[MN15-L] In₂GaAs₂Sb [P-3m1]: calculated band gap = 0.00 eV
[r2SCAN+rVV10] HfZrPtS₆ [Cm]: formation energy = -1.37 eV per atom